First-principles data

According to r2SCAN+rVV10, Cs2CuHgBr6 (I4/mmm) has a cell volume per atom of 32.5 A^3/atom.

According to DFT-r2SCAN, V3Al2C (P4_132) has a real part ε1 of the complex permittivity for 633 nm light of 2.7 and an Im(ε) at 633 nm of 19.

At the DFT-r2SCAN level, HgBeS2 (P-4m2) shows an E above hull of 101 meV per atom, a cohesive energy of 3.17 eV per atom, a density of 5.83 g/cm^3 and a formation enthalpy with spin-orbit coupling of -0.640 eV per atom.

At the r2SCAN+rVV10 level, C4H4O2N2 (P-1) shows an electron effective mass me* (5° off the b-axis) of 2.1 mₑ, an electron effective mass me* at 9° from the (001) normal of 4.5 mₑ and an effective mass of conduction electrons along a direction inclined 16° to the reciprocal lattice vector a* of 11 mₑ.

According to r2SCAN+rVV10, SrGeI4 (C2/m) has a dNN(Ge–I) of 3.02 Å and a dNN(Sr–I) of 3.23 Å.

At the DFT-r2SCAN level, MgZrPt6 (P4/mmm) shows a Zr 4d partial density of states at the Fermi level per eV per Zr atom of 0.17 and a Pt 5d partial density of states at the Fermi level per eV per Pt atom of 0.79.

According to r2SCAN+rVV10, Ba3PbBr8 (I4/mmm) has an effective mass of electrons of 0.96 mₑ.

According to DFT-r2SCAN, SrZn2AsN (Cmcm) has a bulk elastic modulus of 77 GPa.